DFT results

## triclinic ZnHgCdTe3 [P1, no. 1]
PBE+D3 results
remark: doubtful: it includes the strain energy of another functional's geometry
energy of mixing from Cd2ZnTe3 and Hg2ZnTe3 in the Cc structure: 1.781 meV/atom